formula; space group; functional; remark; mixing enthalpy with respect to C2/m In₂Si₂O₇ and C2/m Y₂Si₂O₇ [meV atom⁻¹]
monoclinic YInSi₂O₇; C2; DFT-LDA; doubtful: it includes the strain energy of another functional's geometry; 5.725